{"compound": "MgSnO2", "space_group": "P4mm", "system": "at 2 GPa", "method": "PBE+D3(BJ)", "volume [Å³/atom]": 15.9}
{"compound": "RuAl7", "space_group": "No. 12", "system": "at 3 GPa", "method": "PBEsol", "lattice constant a [Å]": 9.451, "lattice constant b [Å]": 5.482, "lattice constant c [Å]": 4.814, "density [g/cm³]": 4.089, "mean distance to the nearest neighbour [Å]": 2.684, "mean distance from the Ru site to its 12 nearest neighbours [Å]": 2.730}
{"compound": "Pb2CuIn", "space_group": "No. 123", "method": "vdW-DF-C09", "formation energy [eV/atom]": 0.28}
{"compound": "TiCoNi2Al2", "space_group": "Amm2", "method": "r2SCAN", "calculated band gap [eV]": 0.00}
{"compound": "CoNiSiS4", "space_group": "Cm", "method": "MACE-MPA-0 (machine-learned potential)", "remark": "without LO-TO splitting", "highest zone-center phonon [cm-1]": 353}
{"compound": "NbW2MoTe8", "space_group": "No. 156", "system": "at 4 GPa", "method": "rev-vdW-DF2", "density of states within about 0.4 eV of the Fermi level [states/eV per atom]": 0.268}
{"compound": "ScTiInC", "space_group": "No. 187", "method": "PBE", "volume [Å³/atom]": 16.7}
{"compound": "ordered MoS0.5Se1.5", "space_group": "No. 164", "system": "-1.5% biaxial strain in the (0001) plane", "method": "r2SCAN+D3(BJ)", "hole mass (harmonic mean over directions) [m_e]": 1.212}
{"compound": "SrCaNCl", "space_group": "R3m", "system": "+3.6% biaxial strain in the (0001) plane, other dimensions held", "method": "r2SCAN", "calculated band gap [eV]": 2.54}
{"compound": "WMo2Si6", "space_group": "C222", "method": "r2SCAN", "volume [Å³/atom]": 13.4}
{"compound": "ordered W0.8Mo0.2N", "space_group": "No. 8", "system": "at 4 GPa", "method": "PBE", "density of states within about 0.2 eV of the Fermi level [states/eV per atom]": 0.535}
{"compound": "wurtzite SiGe", "space_group": "P63mc", "method": "rSCAN", "calculated smallest direct gap [eV]": 0.762}